{"compound": "Li4Ba3Sb4", "space_group": "Immm", "system": "r2SCAN structure, axes a < b < c", "method": "r²SCAN+SOC", "remark": "without dispersion, so weakly bound layers or chains may lie too far apart; its Fermi surface is small, so slight doping could change this greatly; it has a gap, or nearly one, in some functional, so may be no metal", "areal ballistic conductance for transport normal to the (001) plane [×10¹⁵ S/m²]": 0.00637, "areal ballistic conductance for transport normal to the (100) plane [×10¹⁵ S/m²]": 0.0226, "areal ballistic conductance for transport normal to the (010) plane [×10¹⁵ S/m²]": 0.0350, "areal ballistic conductance for transport normal to the (110) plane [×10¹⁵ S/m²]": 0.0277, "areal ballistic conductance for transport normal to the (101) plane [×10¹⁵ S/m²]": 0.0217, "areal ballistic conductance for transport normal to the (011) plane [×10¹⁵ S/m²]": 0.0322}
{"compound": "LaCu2Si2", "space_group": "I4/mmm", "system": "r2SCAN structure", "method": "HSE06", "areal ballistic conductance for transport normal to the (001) plane [×10¹⁵ S/m²]": 0.503, "areal ballistic conductance for transport normal to the (100) plane [×10¹⁵ S/m²]": 0.482, "areal ballistic conductance for transport normal to the (110) plane [×10¹⁵ S/m²]": 0.454, "areal ballistic conductance for transport normal to the (101) plane [×10¹⁵ S/m²]": 0.489, "areal ballistic conductance for transport normal to the (111) plane [×10¹⁵ S/m²]": 0.465}